Calculated properties

Compound & Space group & System & Functional & Bulk modulus K [GPa] & experiment \\
\hline
MoNbCo$_6$ & P4/mmm & - & SevenNet-l3i5 (machine-learned potential) & 238 & - \\
Cd$_2$SSe & P4/mmm & - & PBEsol & 77 & - \\
Hf$_2$ZrSSe$_5$ & P3m1 & - & MACE-MPA-0+D3(BJ) (machine-learned potential) & 32 & - \\
Y$_4$SbO$_4$Cl & C2/m & - & SevenNet-l3i5 (machine-learned potential) & 71 & - \\
Ni6AlSn2 & P-62m & - & PBE & 142 & - \\
Y$_3$InP$_4$ & Pm$\bar{3}$m & - & LDA & 93 & - \\
Ir$_3$Ga & Pm$\bar{3}$m & - & PBEsol & 309 & - \\
Sc$_4$YN$_5$ & R$\bar{3}$m & - & MACE-MPA-0 (machine-learned potential) & 181 & - \\
MgHfO$_3$ & Cmce & - & SevenNet-0 (machine-learned potential) & 118 & - \\
MnPbS$_2$ & C2/m & - & PET-OMat-S (machine-learned potential) & 61 & - \\
HfTa8AlC6 & P-6m2 & - & MACE-MPA-0 (machine-learned potential) & 269 & - \\
NbSeF$_2$ & P4/mmm & - & SevenNet-l3i5 (machine-learned potential) & 98 & - \\
CdHg$_2$SeTe$_2$ & P3m1 & - & Stillinger-Weber (force field) & 45 & - \\
fcc Au & - & - & CHGNet 0.3.0 (machine-learned potential) & 107 & bulk modulus 173.2 GPa (300 K) \\
TiP & Fm-3m & - & LDA & 153 & - \\
ScAlO$_3$ & R3m & - & PBE & 193 & ScAlO3 (GdFeO3-type perovskite, Pnma): bulk modulus 218 GPa (isothermal, from high-pressure compression) \\
Ba3BPO3 & P63/mmc & - & r²SCAN+rVV10 & 51 & - \\
Au$_3$La & P4/mmm & - & PBE & 79 & - \\
MoC & Fm$\bar{3}$m & on the lattice of VC & CHGNet 0.3.0 (machine-learned potential) & 612 & - \\
InGaPSb & R3m & - & PBE+D3(BJ) & 57 & - \\
NbMoN$_2$ & P$\bar{6}$m2 & - & PW91 & 324 & - \\
wurtzite BP & - & - & PET-MAD-S 1.6 (machine-learned potential) & 168 & BP (F-43m): bulk modulus 175 GPa (polycrystal, 298 K) \\
HfSSe & P3m1 & - & SevenNet-0+D3(BJ) (machine-learned potential) & 45 & - \\
Pt$_4$Au$_3$ & R3m & - & EAM (force field) & 158 & - \\